Calculations on TaRe₂S₅Se (P3m1) with rVV10 yield a single-crystal elastic constant C13 of 23.87 GPa, a single-crystal elastic constant C33 of 61.05 GPa, a single-crystal elastic constant C44 of 16.92 GPa, a maximum local spin moment of 0.395 μ_B and an isotropic Poisson ratio (VRH) of 0.363.
Calculations on GaAl₂BN₄ (R3m) with PBEsol yield a single-crystal elastic constant C13 of 99.08 GPa, a single-crystal elastic constant C33 of 530.6 GPa, a single-crystal elastic constant C44 of 100.7 GPa, an isotropic Poisson ratio (VRH) of 0.313, a Vickers hardness (empirical model) of 14.01 GPa and a vL (polycrystal) of 9.092 km s⁻¹.